Within r2SCAN+rVV10, a surface Pd atom (bonded to 9 Pd, and to C of the adsorbate; 0.2 Å above the adsorbate-free surface's top heavy atom; one of 2 alike) beside reacted InMe3 (split into CH3In (on Pd) and 2 × CH3 (on Pd)) on uncovered (111) face of palladium (adsorbate coverage of 0.95 per nm²) (remark: other products may be lower) is found to have a minimum Pd–Pd bond length of 2.74 Å, a maximum Pd–Pd bond length of 2.89 Å and a Pd–C bond length to the adsorbate of 2.04 Å.